| crystal | space group | case | theory | result |
|---|---|---|---|---|
| C15 NbCo$_{2}$ | Fd$\bar{3}$m | +3% uniaxial strain along [111] | DFT-r2SCAN | density of states within about 0.2 eV of the Fermi energy 1.505 states/eV per atom; strain energy per atom 11.84 meV/atom; uniaxial stress (+ tensile, − compressive) 9.678 GPa |
| TaWS$_{3}$Se | P3m1 | - | v2-sregTM | density of states within about 0.2 eV of the Fermi energy 0.422 states/eV per atom |
| FePt$_{5}$ | Cmmm | - | DFT-HSE06 | density of states within about 0.2 eV of the Fermi energy 0.373 states/eV per atom; DOS spin polarization near E$_{F}$ -17.36 %; maximum local spin moment 3.800 μ_B |
| CuIn$_{2}$ | Fm$\bar{3}$m | - | LDA (VWN) | density of states within about 0.2 eV of the Fermi energy 0.345 states/eV per atom; mean Fermi speed 12.60 10⁵ m/s |
| dititanium nitride | R$\bar{3}$m | on the lattice of Hf2N | BLYP | density of states within about 0.2 eV of the Fermi energy 1.068 states/eV per atom; mean Fermi speed 2.364 10⁵ m/s |
| TiPt$_{4}$Al | Cmmm | - | r2SCAN+SOC | density of states within about 0.2 eV of the Fermi energy 0.421 states/eV per atom |
| Zr$_{3}$Pt$_{2}$NiGa$_{3}$ | P$\bar{6}$2m | - | DFT-PBEsol | density of states within about 0.2 eV of the Fermi energy 0.274 states/eV per atom; G$_{VRH}$ 76.49 GPa; VRH Young's modulus 199.0 GPa; C$_{11}$ 269.7 GPa; C$_{12}$ 100.4 GPa; C$_{13}$ 137.5 GPa |
| TiAu$_{2}$ | I4/mmm | - | PBEsol+SOC | density of states within about 0.2 eV of the Fermi energy 0.637 states/eV per atom; maximum local spin moment 0.257 μ_B; largest orbital moment magnitude on any atom 0.049 μ_B |